Simulation summary

optB88-vdW//rev-vdW-DF2 run on bromine transfer from adsorbed SiBrI to the Si-terminated TiSi(210) surface (b < c < a setting) to form adsorbed SiI (remark: the same calculation in rev-vdW-DF2 missed its lab check) finished: activation energy (Ea) relative to the adsorbed reactant state = 0.11 eV
r²SCAN run on amorphous Ga2O3, O atom (bonded to 3 Ga; 3.17 Å from the defect) at interstitial H (charge +1; as a hydroxyl; nearest metals Ga at 2.4 Å, Ga at 2.6 Å, Ga at 2.6 Å, Ga at 3.1 Å and Ga at 3.4 Å) (remark: not checked against measurements; a learned potential made the glass; includes a lasting rearrangement of the glass; without the cell's charged background, about 0.2 eV higher per unit of positive charge; with the core hole its sign may differ) finished: initial-state O 1s core-level shift (CLS) from the mean O binding energy in the defect-free film = 0.24 eV, O 1s binding energy shift without final-state effects, relative to the same atom in the absence of the defect = 0.00 eV
DFT-LDA run on t-HfO₂:Dy (P42/nmc) with 12.5% Dy on the cation sublattice and 3.12% charge-compensating V_O on the O sublattice, cell and ions relaxed to zero stress, single Hf₂₈Dy₄O₆₂ SQS cell (remark: the same calculation in r2SCAN+rVV10 missed its lab check; the tetragonal cell is distorted, and is tetragonal only on average) finished: energy relative to the polar orthorhombic Pca2_1 phase = -22.0 meV per formula unit
r2SCAN+rVV10 run on Ir(111)/w-AlN(0001)/Ir(111) capacitor in short circuit, 8 cation layers thick, fcc Ir strained to match the film, abrupt interfaces, single domain, layers numbered along the polarization direction (remark: not checked against measurements) finished: local density of states at the Fermi energy in cation plane 7 = 0.0055 per eV per cation, local density of states at the Fermi energy in cation plane 8 = 0.013 per eV per cation
r2SCAN+rVV10 run on clean Si(001)-(2×1), reaction P(SiH3)3(g) → P(SiH3)2* + SiH3* (dissociative adsorption; the two halves go to the two atoms of one dimer) at whichever two nearby dimer atoms give the lowest path (bare Si and bare Si), 2.36 nm² surface cell finished: d(P–Si) at the TS (bond formed) = 2.27 Å, d(Si–Si) at the TS (bond formed) = 2.63 Å, transition-state interatomic distance of the P–Si bond broken in the reaction = 2.52 Å, lower bound on the TS imaginary frequency = 205 cm⁻¹
rev-vdW-DF2 run on bilayer of α-In2Se3 (fourfold side down) in AbBcA CbBaC stacking, bottom-up stacking notation, uppercase anions (remark: not checked against measurements; rough, as the gap is nearly or fully closed; a layer's own planes slip at some shifts, so it may keep its form only by symmetry; sensitive to the choice of valence shells) finished: energy relative to AbBcA BaAcB stacking = -1.46 meV per unit cell, van der Waals gap (distance between facing atomic planes) = 2.967 Å
rev-vdW-DF2 run on the reaction 2 Ni(CH2CHCH2)2(g) + 4 SiHCl3(g) → Ni2Si(s) + 3 SiCl4(g) + 4 CH3CHCH2(g) (remark: this method missed its lab check, putting depositions too far uphill) finished: electronic energy of reaction = -4.92 eV, free energy of reaction, ΔGr, at 200 °C and a partial pressure of 1 bar for each gas = -5.36 eV, free energy of reaction, ΔGr, at 300 °C and a partial pressure of 1 bar for each gas = -5.51 eV, free energy of reaction, ΔGr, at 400 °C and a partial pressure of 1 bar for each gas = -5.65 eV
r2SCAN+rVV10 run on polar orthorhombic (Pca21) ZrO₂ with Y on 6.25% of the cation sites and compensating vacancies on 1.56% of the O sites, Zr₃₀Y₂O₆₃ SQS (one configuration), (111) film strained biaxially by -3%, collective polarization reversal with role reversal of polar and spacer layers finished: VTS per cation = 33.37 Å3, calculated band-gap energy (at the transition state) = 3.90 eV
PBE0-D3(BJ)//ωB97X-D3(BJ) run on gas-phase dissociation PdCp(NH2) → Pd(NH2) + Cp (remark: not checked against measurements) finished: bond dissociation energy (BDE) at 0 K = 2.22 eV
r²SCAN run on the hcp Ru(0001) / fcc Rh(111) junction, the lowest in energy of 3 small samples, listed from the bottom up, strained by up to 0.3%, close-packed rows parallel, with about 25% of the atoms exchanged at random between the two interfacial planes (remark: the mixing is imposed, and needn't be stable) finished: lower ruthenium net Bader charge per unit area = 2.1 e/nm², σ_Bader(Rh, top) = -2.1 e/nm²
GGA-PBEsol run on polar orthorhombic (Pca21) Hf0.5Zr0.5O2, (001) film at +3% biaxial strain, one quasi-random Hf16Zr16O64 cell, single domain, axis 1 the long one and 3 along the polarization as counted from fluorite (remark: not checked against measurements) finished: elastic stiffness constant C11 = 167 GPa, elastic stiffness constant C22 = 338 GPa, elastic stiffness constant C33 = 324 GPa, elastic stiffness constant C23 = 98 GPa, elastic stiffness constant C13 = 47 GPa, elastic stiffness constant C12 = 34 GPa
transition-state theory on rev-vdW-DF2//r2SCAN+rVV10 run on amorphous WO₃ surface bearing 4.1 OH groups per square nanometer, a model of the native oxide on W metal, reaction O-H* + HfCp2Cl2 → O-Hf(C5H5)2Cl* + HCl (HfCp2Cl2 = dichlorobis(cyclopentadienyl)hafnium), at a gas pressure of 10 Pa, in a 1.46 nm² simulation cell (remark: this method missed its lab check on sticking probabilities; a lower path may exist; a structure isn't fully relaxed; one patch of a glass that a learned potential made) finished: Arrhenius activation energy for reaction from the adsorbed state (250 °C) = 0.53 eV, log10 of the surface reaction rate constant relative to the adsorbed state, k in s⁻¹, T = 250 °C = 6.6, log10(k_rev/s⁻¹) at 250 °C = 7.8, log10 of the probability of reaction per gas-surface collision at 250 °C = -3.6
LC-ωPBE-D3(BJ)/SMD//B3LYP-D4 run on the aqueous cleavage of the Sb-O bond of Sb(OH)2-OSb(OH)2 (a cluster model of the native oxide of a III-V compound of Sb) by H3PO4, 3 further explicit waters, etchant at 1 mol/L, an alternative to the lowest path found, associative path (remark: this method missed its lab check; rough, as a constrained structure stands in for a saddle) finished: overall free-energy barrier ΔG‡ (25 °C, largest climb from the reactants or any earlier minimum) = 22.9 kJ/mol
HSE06 ΔSCF on r2SCAN+rVV10 geometries run on bare (111) slab of bixbyite-phase In₂O₃, surface O atom (bonded to In, and to Mo of the adsorbate; 1.1 Å above the adsorbate-free surface's top heavy atom) beside the adsorbed product of the step MoO2Cl2 → MoO2Cl* + Cl*, adsorption density 0.56 nm⁻² (remark: its lab check passed, but had no case like this; the product may have lower forms) finished: O 1s XPS peak position on a binding-energy scale zeroed at the adsorbate-free surface's vacuum level and calibrated with one measured line = 536.53 eV, ΔBE(O 1s) vs. the substrate peak = 1.63 eV
r2SCAN with semicore states run on amorphous In-Ga-Zn oxide (In:Ga:Zn = 1:1:2), O atom (bonded to 2 In and 1 Zn at 2.03 to 2.08 Å), defect-free, quenched sample 4 (remark: such values missed their lab check; a learned potential made the glass) finished: ¹⁷O quadrupolar coupling constant C_Q = 5.25 MHz
r2SCAN+rVV10 on rescaled rev-vdW-DF2 geometries run on Pt_Ru defect 2.2 Å beneath the CsCl-type RuSi(110) surface with mixed Ru/Si termination (remark: the same calculation in rev-vdW-DF2 missed its lab check on pure metals) finished: formation energy of substitutional Pt on the Ru site (referenced to the elemental solids) = 0.52 eV, segregation energy E_seg with respect to the same type of site at a depth of 4.2 Å (negative if this site is favoured) = -0.39 eV